Formula & Symmetry & Case & Theory & Remark & Energy of formation [eV per atom] & lab value \\
\hline
lithium hexafluorostannate & P321, no. 150 & - & PBEsol & - & -2.74 & - \\
V3Ir3Ge2Si & P-62m & - & r2SCAN-L & doubtful: it includes the strain energy of another functional's geometry & -0.44 & - \\
Sc$_{2}$RuPd & Fm$\bar{3}$m, no. 225 & - & RPA@r2SCAN & - & -0.79 & - \\
tin selenide & R$\bar{3}$m, no. 166 & - & HSE06 & doubtful: it includes the strain energy of another functional's geometry & -0.38 & SnSe (SOL-B): formation enthalpy = -22.6 kcal/mol, or -0.49 eV/atom (298 K) \\
SnGe$_{2}$SeTe$_{2}$ & Immm, no. 71 & - & PET-OMat-S (machine-learned potential) & - & -0.18 & - \\
CsInCuSe$_{2}$ & Cmme, no. 67 & - & r2SCAN & - & -0.54 & - \\
ordered Hg$_{0.5}$Cd$_{0.5}$Se$_{0.5}$Te$_{0.5}$ & Fmm2, no. 42 & - & PET-OMat-S (machine-learned potential) & - & -0.35 & - \\
Ba$_{2}$Nb$_{3}$O$_{8}$ & C2/m, no. 12 & - & r2SCAN & - & -2.92 & - \\
Li$_{2}$HgGeS$_{3}$Se & Cc, no. 9 & - & PBEsol & - & -0.72 & - \\
Nb$_{2}$Pt & I4/mcm, no. 140 & - & HSE06 & doubtful: it includes the strain energy of another functional's geometry & -0.50 & - \\
Pd$_{5}$Ni$_{4}$ & Immm, no. 71 & - & SevenNet-0 (machine-learned potential) & - & 0.06 & - \\
K2BiSbO4 & C2 & - & r2SCAN+D3(BJ) & doubtful: it includes the strain energy of another functional's geometry & -1.61 & - \\
Co$_{2}$NiSn & P4/mmm, no. 123 & - & RPA@PBEsol & doubtful: it includes the strain energy of another functional's geometry & 0.01 & - \\
Mo$_{3}$NbAl$_{2}$N$_{2}$ & P3m1, no. 156 & - & RPA@r2SCAN & - & -0.35 & - \\
LuCu$_{2}$Al$_{3}$ & P6/mmm, no. 191 & - & PBEsol & - & -0.39 & - \\
ordered Sc$_{0.4}$In$_{0.2}$Ga$_{0.4}$N & P$\bar{1}$, no. 2 & P-1 order with 56% unlike pairs & r2SCAN & doubtful: it includes the strain energy of another functional's geometry & -0.89 & - \\
ordered ZnSiP$_{1.5}$As$_{0.5}$ & C2, no. 5 & - & HSE06 & - & -0.36 & - \\
MgPtGa & P63/mmc & - & RPA@r2SCAN & - & -0.70 & - \\
Mg$_{2}$RuIn & P6$_{3}$/mmc, no. 194 & - & PET-OMAD-S (machine-learned potential) & - & -0.05 & - \\
NbPt3S8 & P-3m1 & - & r2SCAN+D3(BJ) & - & -0.68 & - \\
Cd6SSeTe4 & P3m1 & - & PBEsol & - & -0.42 & - \\
Cr$_{3}$S$_{4}$ & R$\bar{3}$, no. 148 & - & PBEsol & - & -0.77 & Cr3S4 (brezinaite, C2/m): formation enthalpy = -599.2 kJ/mol (298.15 K) \\
BeAg2SiTeSe3 & P1 & - & BEEF-vdW & doubtful: it includes the strain energy of another functional's geometry & -0.28 & - \\
PtPdSi$_{2}$ & Pmc2$_{1}$, no. 26 & - & LAK & - & -0.46 & - \\